Calculated properties

| formula | space group | case | theory | remark | result | experiment |
|---|---|---|---|---|---|---|
| CuPS | Pnma | - | PBEsol | - | density of states within about 0.4 eV of the Fermi level 0.124 states/eV per atom | - |
| Ni₃Ag₆InSb | Cm | - | PBEsol | - | mean distance from In to its 12 nearest neighbours 2.818 Å; mean distance from Sb to its 12 nearest neighbours 2.836 Å | - |
| GeGaSbSe | P3m1 | sheet, 1 layer | r²SCAN+D3(BJ) | doubtful | ionization energy 5.06 eV | - |
| WMo₂S₅Te | P3m1 | substitutional Sb impurity at the Te site (Sb_Te), 1 in 7 | r²SCAN+rVV10 | - | substitution energy 0.91 eV | - |
| La₄Zn₂O (001) surface | I4/mmm | 14.6 Å film | r2SCAN | - | work function 2.11 eV | - |
| Mn₄NiAuN₂ (11-20) surface | P-6m2 | 5.6 Å film | HSEsol | doubtful | work function 4.14 eV | - |
| Ba₆PtNi (10-10) surface | P-31c | 13.2 Å film | N12 | - | work function 2.06 eV | - |
| TaAu₅ | Amm2 | substitutional Hf impurity at the Ta site (Hf_Ta), 1 in 6 | r2SCAN | - | density of states within about 0.4 eV of the Fermi level 0.478 states/eV per atom | - |
| MgAs₂ | - | slab cut parallel to the (001) plane, about 8 Å thick, with P for the outermost As | HSE06 | - | calculated smallest direct gap 1.771 eV | - |
| Ti2ZrMoTe8 | P2/m | sheet, 2 layers | r2SCAN | not the ground state | work function 5.02 eV | - |
| Mn3GaC | R-3m | Hg substituting for Ga, 1 in 7 | r2SCAN | - | lattice constant a 5.639 Å; lattice constant c 6.906 Å; mean distance from the doped site to its 12 nearest neighbours 2.876 Å; change in volume per atom 1.168 % | - |
| Y₄NbN₅ (110) surface | I4 | 10.6 Å film | HSE06 | doubtful: it includes the strain energy of another functional's geometry | surface energy 1.76 J/m² | - |
| PrSF (100) surface | P4/nmm | 3.9 Å film | PBEsol+SOC | - | work function 4.70 eV | - |
| TaMo₄S₁₀ | Cm | ultrathin sheet, 1 layer | rev-vdW-DF2 | - | work function 5.89 eV | - |
| Na₂Li₂ZrSO₃ | Cm | - | PBEsol | doubtful | electron effective mass 1.44 electron masses | - |
| Na2CdSnTe4 | I-4 | Bi substituting for Sn, 1 in 4 | PBEsol | doubtful: the moment doesn't fit the electron count, so bands are partly filled on this k-mesh | net spin moment of the cell 0.831 μB; largest spin moment on one atom 0.085 μB | - |
| Ba₃Sr₃Ge₂O₂ | R-3m | - | MACE-MPA-0 (machine-learned potential) | - | volume 28.6 Å³ per atom | - |
| Y₃NiIn₃Si₂ | P31m | neutral Ni on the In site (Ni_In), 27-atom cell, from the pure elements | N12 | doubtful: it includes the strain energy of another functional's geometry | formation energy 0.09 eV | - |
| K2MnI5 | I4mm | (100) surface, 4.2 Å film | vdW-DF | - | magnetic moment 0.50 μB per atom | - |
| Ag₂SiTe₃ (010) surface | P2₁/c | 7.3 Å film | WC | - | electron affinity 4.56 eV | - |
| WMo₃Se₂Te₆ | Cm | neutral W on the Mo site (W_Mo) (site 2 of 3), 24-atom cell, from the pure elements | rVV10 | - | formation energy 0.51 eV | - |
| Sr2Au6Ge3 | P31m | - | r2SCAN | - | lattice constant a 7.814 Å; lattice constant c 4.552 Å | - |
| MnCoNi₂ (100) surface | I4/mmm | 6.9 Å film | HSE06 | doubtful | work function 4.16 eV | - |
| calcium nitride hydride | Fd-3m | - | HSE06 | - | lattice constant a 10.07 Å; density 2.473 g/cm³; mean distance to the nearest neighbour 2.462 Å; shortest distance between two atoms 2.400 Å | a = 10.13 Å (rocksalt-based) |
| rock-salt ZrN | Fm-3m | Fe substituting for Zr, 1 in 16 | MACE-MPA-0 (machine-learned potential) | - | substitution energy 3.47 eV | - |
| Ti₄W (001) surface | P2₁/m | 20.7 Å film | HSE06 | - | work function 3.36 eV | - |
| ScTi5N6 | C2/m | neutral N vacancy (site 2 of 2), 36-atom cell | PBEsol | - | density of states within about 0.4 eV of the Fermi level 0.378 states/eV per atom | - |
| Ba₂CdP₂ (100) surface | Cmc2₁ | 4.4 Å film | optPBE-vdW | - | ionization energy 2.71 eV | - |
| Sr2RuRhO6 | R-3 | - | PBEsol | - | lattice constant a 5.592 Å; lattice constant c 13.21 Å | - |
| PtNb2S4Se2 | C2/m | - | r²SCAN+D3(BJ) | - | mean distance from Nb to its 7 nearest neighbours 2.542 Å | - |
| BeZnGe2As4 | I-42m | - | r2SCAN | - | volume 21.1 Å³ per atom | - |
| CaPd₆In₆ | C2/m | - | PBEsol | - | density of states within about 0.4 eV of the Fermi level 0.462 states/eV per atom | - |